Calculated properties

crystal; system; functional; remark; ETS − EIS, with the adsorbed reactant as initial state [eV]
reaction Ru(CH2CHCHCH2)(PhEt)* → Ru(CH2CHCHCH)(PhEt)* + H* on Ru(10-15) precovered with 11.8 H per nm²; 1.69 nm² cell, PhEt: ethylbenzene; optB88-vdW//rev-vdW-DF2; "the same calculation in rev-vdW-DF2 missed its lab check on clean surfaces' barriers; an adsorbate's ring lies on the surface, and has nearly left its metal; the barrier may be too low, as DFT didn't follow the whole path"; 0.72
cleavage of adsorbed N2H4 into 2 surface-bound NH2 fragments on the (111) surface of iridium already carrying 3.1 acetylacetonate groups per square nanometer; 1.61 nm² cell, acac: acetylacetonate; r²SCAN+rVV10//rev-vdW-DF2; "the same calculation in rev-vdW-DF2 missed its lab check on clean surfaces' barriers; the layer rearranges into a higher form than its reference, and a lower one may exist; the layer has a lower arrangement that the search missed; the search may have missed a lower arrangement of the layer"; 0.61
H2O* → OH* + H* on Mo(321) precovered with 3.0 (CH3)3CN/nm²; simulation cell of 1.67 nm² in the surface plane; optB88-vdW//rev-vdW-DF2; "the same calculation in rev-vdW-DF2 missed its lab check on clean surfaces' barriers; the layer rearranges into a lower form than its reference; the layer has a lower arrangement that the search missed; counts from the reactant's rearranged layer; the top may be too high, as its layer is in a higher form than the reactant's; the search may have missed a lower arrangement of the layer"; 0.42
CH3C(O)2CC(O)O* dissociation into CH3C(O)O* and CC(O)O* on Rh(100); -; optB88-vdW//rev-vdW-DF2; the same calculation in rev-vdW-DF2 missed its lab check; 0.72